formula	space group	functional	surface energy [J/m²]	work function [eV]
Hf2ZnN	Cmcm, #63	r2SCAN, for its lowest face	1.66	4.65
HfZrC	C2/m, #12	r2SCAN, for its lowest face	1.72	4.50